crystal, symmetry, case, functional, remark, result
Ca2VN3, Cmc2_1, "N_i⁰, 36-site supercell", r2SCAN+rVV10, -, net spin moment of the cell 1 μB; largest spin moment on one atom 0.258 μB
BaO8Cl2, Fddd, "neutral Ba vacancy, 44-atom cell", r²SCAN, -, net spin moment of the cell 2 μB; largest spin moment on one atom 0.118 μB
CsVMo2O8, P-3, "Nb_Mo, sublattice concentration 1/6", PBEsol+SOC, -, "net spin moment of the cell 4.999 μB; largest spin moment on one atom 1.372 μB; largest orbital moment on one atom, in size 0.044 μB"
Y2Mo2O7 pyrochlore, -, "Ca_Y, sublattice concentration 1/8", HISS, -, net spin moment of the cell 15 μB; largest spin moment on one atom 1.339 μB
BaWO4, C2/c, "Ni substituting for W, 1 in 4", r²SCAN, -, net spin moment of the cell 4 μB; largest spin moment on one atom 1.529 μB
CoSb2O3Br2, -, "F substituting for O (site 2 of 2) in a sheet, 1 in 12", GGA-PBEsol, not the ground state, net spin moment of the cell 11 μB; largest spin moment on one atom 2.315 μB
AgGaP2Se6, P-31c, "Cd_Ga, sublattice concentration 1/4", CAM-B3LYP, -, net spin moment of the cell 1 μB; largest spin moment on one atom 0.124 μB
1T-PtS2, P-3m1, "vanadium incorporated on the Pt sublattice, 11.1% V substitution", r2SCAN+D3(BJ), "doubtful: the moment doesn't fit the electron count, so bands are partly filled on this k-mesh", net spin moment of the cell 1.516 μB; largest spin moment on one atom 1.530 μB
wurtzite-stannite Cu2CdGeS4, Pmn2_1, "Br_S (site 2 of 3), sublattice concentration 1/16", r2SCAN+D3(BJ)-ATM, -, net spin moment of the cell 1 μB; largest spin moment on one atom 0.206 μB
NiCN2, Cmcm, "P_N, sublattice concentration 1/16", vdW-DF2, doubtful, net spin moment of the cell 0.045 μB
Fr2GeP2, Ibam, "Vac_P⁰, 30-site supercell", r2SCAN+D3(BJ)-ATM, -, net spin moment of the cell 1 μB; largest spin moment on one atom 0.163 μB
spinel Mg2SiO4, -, "Ir_Si, sublattice concentration 1/4", r2SCAN+rVV10, -, net spin moment of the cell 1 μB; largest spin moment on one atom 0.505 μB